DFT results

DFT-r2SCAN predicts that Y2CrO6 (C2/c, no. 15) (temp. 300 K) has a third- to second-order force ratio F_3/F_2 in percent at classical thermal displacements of 14, a 100 × τ_4ph⁻¹/τ_total⁻¹ for heat-carrying modes of 24 and a Wigner coherence term as a percentage of total κ_L of 31.
DFT-r2SCAN gives SrGaPO (P63mc) (remark: signs depend on the cell's orientation) an ionic Pockels tensor component r33^ion of 1.01 pm/V, an ionic Pockels tensor component r51^ion of 0.58 pm/V and an ionic Pockels tensor component r13^ion of 0.61 pm/V.